DFT results

Crystal & Space group & Functional & Result \\
\hline
Ni7AlSi2 & I4/mmm & r2SCAN meta-GGA & interband imaginary permittivity ε″ at 0.5 eV 126; interband imaginary permittivity ε″ at 0.75 eV 52; interband imaginary permittivity ε″ at 1 eV 56; interband imaginary permittivity ε″ at 1.25 eV 43; interband imaginary permittivity ε″ at 1.5 eV 32; interband imaginary permittivity ε″ at 2 eV 17 \\
PuPt & Cmcm & r2SCAN meta-GGA & 11 component of the elastic stiffness tensor in Voigt notation 128 GPa; 12 component of the elastic stiffness tensor in Voigt notation 74.2 GPa; 13 component of the elastic stiffness tensor in Voigt notation 91.0 GPa; 22 component of the elastic stiffness tensor in Voigt notation 148 GPa; 23 component of the elastic stiffness tensor in Voigt notation 85.5 GPa; 33 component of the elastic stiffness tensor in Voigt notation 141 GPa \\
Sr2Pt4Sn3Ge & P-4m2 & r2SCAN meta-GGA & electronic DOS at the Fermi energy 0.43 per eV per atom \\
Sr5Ti2N6 & P-1 & r2SCAN meta-GGA & r2SCAN Eg w/o SOC 1.90 eV \\
CuIn5 & P4/mmm & r2SCAN meta-GGA & interband imaginary permittivity ε″ at 3 eV 4.5; interband imaginary permittivity ε″ at 5 eV 1.6 \\
LaY2Ni4Zn2 & C2/m & r2SCAN meta-GGA & Ni–Zn nearest-neighbor distance 2.44 Å; closest Ni–Ni contact distance 2.50 Å; La–Ni nearest-neighbor distance 2.73 Å; Y–Ni nearest-neighbor distance 2.78 Å \\
Sr2Pt8P & Amm2 & r2SCAN meta-GGA & N(EF) with SOC 0.44 per eV per atom \\
Sr2AgAl7 & P4mm & r2SCAN meta-GGA & product of resistivity and electron mean free path along the least favourable axis 150 ×10⁻¹⁶ Ω m² \\